Simulation summary

- β-MoSi2 (P6_222, #180), interstitial Ru atom: DD-RSH-CAM (remark: a lower state may be missing; this method missed its lab check) highest stable charge 0.00 e, lowest stable charge -2 e
- In3AlAs4 (P-43m), Na on Al's site, an ordered alloy: DD-RSH-CAM (remark: a further charge may be stable) highest stable charge 0.00 e, lowest stable charge -2 e
- hexagonal GaN, substitutional Mo on the Ga site: HSE (remark: a further charge may be stable) highest stable charge 3 e, lowest stable charge 0.00 e
- monoclinic ordered Ga0.125Al0.875N (Cm, #8), substitutional Mo on the Ga site, ordered alloy: r2SCAN with HSE06 band edges highest stable charge 3 e
- diamond (C), Br on a lattice site: DD-RSH-CAM highest stable charge 3 e, lowest stable charge -1 e
- monoclinic ordered Sc0.125Al0.875N (Cm, #8), substitutional S on the N site, ordered compound, not a random alloy, Wyckoff site 2a, 4 × Al at d_avg = 1.94 Å: HSE (remark: a lower state may be missing; a further charge may be stable; this method missed its lab check) highest stable charge 1 e, lowest stable charge 0.00 e
- triclinic ordered Hf0.5Zr0.5O2 (P-1, #2), substitutional Ta on the Hf site, ordered alloy: HSE (remark: this method missed its lab check) highest stable charge 1 e, lowest stable charge -1 e
- zeta-Nb2O5, substitutional Al on the Nb site: DD-RSH-CAM (remark: a further charge may be stable) highest stable charge 0.00 e, lowest stable charge -2 e